Simulation summary

An O atom (bonded to 2 In and 1 Ga; 3.21 Å from the defect) at an O vacancy (charge 0; the missing O was bonded to 3 In and 1 Ga; nearest metals In at 1.7 Å, Ga at 1.8 Å, In at 2.4 Å, In at 2.6 Å and Zn at 3.3 Å) in amorphous InGaZnO4 of low density (5.53 g/cm³) was studied in r2SCAN (remark: not checked against measurements; a learned potential made the glass; with the core hole its sign may differ), where its O 1s binding energy shift in the initial-state approximation, relative to the O mean in the pristine film equals -0.32 eV and its initial-state oxygen 1s core-electron binding energy minus that of the same atom without the defect equals -0.09 eV.